Compound  System  Method  Remark  Result
bilayer of GaSe-type Ga2SeTe (Te-Ga-Ga-Se from the bottom) on SnSe2 in AbC BaaB stacking  bottom-up stacking notation, uppercase anions, strained into a commensurate 1×1 cell  HSE06 on r2SCAN+rVV10 geometries  not checked against measurements  valence band maximum relative to the vacuum above (at Γ) -5.688 eV; share of the valence band maximum on layer 1 from the bottom 0.00 %; share of the valence band maximum on layer 2 from the bottom 100 %; conduction band minimum relative to the vacuum above (at M) -5.437 eV; share of the conduction band minimum on layer 1 from the bottom 98 %; share of the conduction band minimum on layer 2 from the bottom 2 %
bilayer of GaSe-type Ga2SSe (S-Ga-Ga-Se from the bottom) on GaS in AbbA CaaC stacking  bottom-up stacking notation, uppercase anions, strained into a commensurate 1×1 cell  optB86b-vdW  not checked against measurements  valence band maximum relative to the vacuum above -5.804 eV; conduction band minimum relative to the vacuum above -3.876 eV
bilayer of ZrSSe (S-Zr-Se from the bottom) in AbC AcB stacking  stacking notation starts at the bottom, capitals mark anions  optB86b-vdW  not checked against measurements  valence band maximum relative to the vacuum above -5.930 eV; conduction band minimum relative to the vacuum above -5.351 eV
a bilayer of GaSe-type Ga2SSe (Se-Ga-Ga-S from the bottom) on PtSe2 in AbC AccA stacking  sites lettered from the bottom, anions in capitals, strained to a common lattice  r2SCAN+rVV10  not checked against measurements  valence band maximum relative to the vacuum above (at 0.21 of the way from Γ to K) -5.808 eV; share of the valence band maximum on layer 1 from the bottom 63 %; share of the valence band maximum on layer 2 from the bottom 37 %; conduction band minimum relative to the vacuum above (at 0.48 of the way from Γ to M) -4.364 eV; share of the conduction band minimum on layer 1 from the bottom 95 %; share of the conduction band minimum on layer 2 from the bottom 5 %
single-layer ZrS2 stacked on polar single-layer CuInP2Se6  √3×√3 ZrS2 on the Cu side of the 1×1 polar layer, rotated 30°, polar layer strained to match and polarized toward the interface  optB86b-vdW  not checked against measurements; rough, as the gap is nearly or fully closed  valence band maximum relative to the vacuum above -5.584 eV; conduction band minimum relative to the vacuum above -5.459 eV
bilayer of GaSe-type GaInS2 (S-In-Ga-S from the bottom) on PtSe2 in AbC AbbA stacking  bottom-up stacking notation, uppercase anions, strained into a commensurate 1×1 cell  r2SCAN+rVV10  not checked against measurements  valence band maximum relative to the vacuum above (at 0.25 of the way from Γ to K) -5.426 eV; share of the valence band maximum on layer 1 from the bottom 82 %; share of the valence band maximum on layer 2 from the bottom 18 %; conduction band minimum relative to the vacuum above (at 0.48 of the way from Γ to M) -3.883 eV; share of the conduction band minimum on layer 1 from the bottom 94 %; share of the conduction band minimum on layer 2 from the bottom 6 %
BP/WSSe bilayer with BP on top and WSSe ordered Se-W-S from the bottom, in AbA Ba stacking  bottom-up stacking notation, uppercase anions, strained into a commensurate 1×1 cell  HSE06 on r2SCAN+rVV10 geometries  not checked against measurements  valence band maximum relative to the vacuum above (at K) -5.497 eV; share of the valence band maximum on layer 1 from the bottom 1 %; share of the valence band maximum on layer 2 from the bottom 99 %; conduction band minimum relative to the vacuum above (at K) -4.100 eV; share of the conduction band minimum on layer 1 from the bottom 5 %; share of the conduction band minimum on layer 2 from the bottom 95 %
parallel heterobilayer of MgBr2 on SnSe2 with AbC BcA stacking  bottom-up stacking notation, uppercase anions, strained into a commensurate 1×1 cell  r2SCAN+rVV10  not checked against measurements  valence band maximum relative to the vacuum above (at 0.25 of the way from Γ to M) -6.245 eV; share of the valence band maximum on layer 1 from the bottom 100 %; share of the valence band maximum on layer 2 from the bottom 0.00 %; conduction band minimum relative to the vacuum above (at M) -5.157 eV; share of the conduction band minimum on layer 1 from the bottom 99 %; share of the conduction band minimum on layer 2 from the bottom 1 %
parallel bilayer of CdI2-type ZnCl2 on PtS2 in AbC BcA stacking  bottom-up stacking notation, uppercase anions, strained into a commensurate 1×1 cell  DFT-LDA  not checked against measurements  valence band maximum relative to the vacuum above -6.319 eV; conduction band minimum relative to the vacuum above -4.570 eV
a parallel bilayer of CdI2-type ZnBr2 in AbC AbC stacking  sites lettered from the bottom, anions in capitals  rev-vdW-DF2 with spin-orbit coupling  not checked against measurements  valence band maximum relative to the vacuum above (at Γ) -6.968 eV; share of the valence band maximum on layer 1 from the bottom 50 %; share of the valence band maximum on layer 2 from the bottom 50 %; conduction band minimum relative to the vacuum above (at Γ) -3.879 eV; share of the conduction band minimum on layer 1 from the bottom 50 %; share of the conduction band minimum on layer 2 from the bottom 50 %